DFT results

1. monoclinic HfO2, Nb-Ba pair (Nb_{Hf}–Ba_{Hf}), charge -2, spin 1/2, about C1 symmetry, nucleus: Hf with 7 O at 2.05 to 2.25 Å, 3.49 Å from the atom with the most spin: PBEsol on HSE06 geometries ∫(ρ↑ − ρ↓) dV over the atom's Voronoi cell 0.004 electrons
2. 4H-SiC in P63mc, Al on Si's site next to interstitial F, 4H polytype, charge -1, spin 1/2, on the hexagonal site of Si, about C1 symmetry, nucleus: F with 1 Al at 1.77 Å and 1 Si at 1.83 Å, part of the defect, 2.21 Å from the atom with the most spin: HSE06 (remark: this charge is never the stable one) ∫(ρ↑ − ρ↓) dV over the atom's Voronoi cell 0.065 electrons, spin-up minus spin-down s occupation in the atom's PAW sphere 0.002 electrons, p contribution to the site's PAW-sphere spin magnetisation 0.054 electrons